First-principles data

Q: What does DFT-r2SCAN give for an O atom (bonded to 3 In and 1 Zn; 1.77 Å from the defect) at interstitial H (charge +1; as a hydroxyl; nearest metals Zn at 2.5 Å, Zn at 2.5 Å, Zn at 2.6 Å, In at 2.7 Å and In at 3.2 Å) in amorphous In-Ga-Zn-O (In:Ga:Zn = 2:1:3) (remark: such values missed their lab check; a learned potential made the glass; includes a lasting rearrangement of the glass)?
A: The ¹⁷O quadrupole coupling constant (C_Q) is -1.74 MHz and the η (EFG) is 0.31.

Q: What does DFT-r2SCAN give for an O atom (bonded to 3 In and 1 Ga; 2.96 Å from the defect) at an O vacancy (charge 0; the missing O was bonded to 1 In, 2 Ga and 1 Zn; nearest metals Ga at 1.6 Å, Ga at 1.6 Å, In at 2.2 Å, Zn at 2.4 Å and In at 3.7 Å) in amorphous In-Ga-Zn-O (In:Ga:Zn = 2:1:1) (remark: such values missed their lab check; a learned potential made the glass)?
A: The ¹⁷O quadrupole coupling constant (C_Q) is -1.42 MHz and the η (EFG) is 0.62.